First-principles data

- SnGe₂F₈ (C2/m, monoclinic): r²SCAN+rVV10 nearest-neighbour Ge–F distance 1.84 Å, nearest-neighbour Sn–F distance 1.97 Å
- PtAu5Zn8 (I-4): r²SCAN Drude plasma frequency 5.86 eV, v_F,rms 8.54 ×10⁵ m/s, electrical resistivity times electron MFP 13.1 ×10⁻¹⁶ Ω m², lowest Drude plasma frequency 5.72 eV, ħω_p (max) 6.12 eV, ρλ along the most favorable axis 11.8 ×10⁻¹⁶ Ω m²